orthorhombic Ta₂ZnSn in Pmmm, +1.6% biaxial strain in the (001) plane / PBE (remark: without LO-TO splitting) / highest Γ-point phonon frequency 181 cm-1
cubic La₃MnBr₃ in Pm-3m / PET-OMat-S (machine-learned potential) (remark: not the ground state; without LO-TO splitting) / highest Γ-point phonon frequency 158 cm-1
trigonal Ti₃Ir₃Ge₂Si in P3 / MACE-MPA-0 (machine-learned potential) (remark: doubtful; without LO-TO splitting) / highest Γ-point phonon frequency 388 cm-1
LaYRu6Sn4 in P6/mmm / PET-OMat-S (machine-learned potential) (remark: without LO-TO splitting) / highest Γ-point phonon frequency 267 cm-1